Q: What does r2SCAN+rVV10 shifted to the HSE06 gap give for BaGa2As2 [P2/m, No. 10]?
A: The refractive index at 589 nm for light polarized at 20° to a is 4.23, the refractive index for 589 nm light polarised parallel to the b-axis is 4.42 and the n(589 nm) at 13° from c is 4.55.